Computed values

With DFT-PBE, we obtain for YAlO3 (Imma) (at 9 GPa) a calculated band gap of 4.41 eV.
Calculations on tetragonal Cl6NaPb2Rb (P4/mmm, tetragonal) with r²SCAN+rVV10 (remark: doubtful: it includes the strain energy of another functional's geometry) yield an energy of formation of -1.56 eV/atom.
Calculations on orthorhombic VO2 (vanadium(IV) oxide) (Pmc21, orthorhombic) (at the lattice parameters of MnO2) with revTPSS yield a net moment of 0.00 μB/atom.
With DFT-PBEsol, we obtain for trigonal Co2OTe (P3m1, trigonal) a volume of 14.7 Å³/atom.
Calculations on cubic O6RbW2 (Fd-3m, cubic) (ε_biax = -1.6% in the (001) plane) with DFT (LDA) (remark: doubtful) yield an energy relative to the unstrained cell of 6.666 meV/atom.
With DFT-r2SCAN, we obtain for monoclinic GaN5Sc4 (C2/m, monoclinic) a lowest optical phonon at the zone centre (negative if imaginary) of 112.5 cm⁻¹.
Calculations on rhombohedral Fe5Ni (R-3m, rhombohedral) with DFT-PBE yield a lattice constant a of 3.885 Å, a lattice constant c of 18.98 Å, a density of 6.786 g/cm³, a mean distance to the nearest neighbour of 2.370 Å, a shortest distance from Ni to its first shell of neighbours of 2.381 Å and a longest distance from Ni to its first shell of neighbours of 2.383 Å.
Calculations on tetragonal Ni3Pt2Ru3 (P4mm, tetragonal) with DFT-PBEsol yield a volume of 12.7 Å³/atom.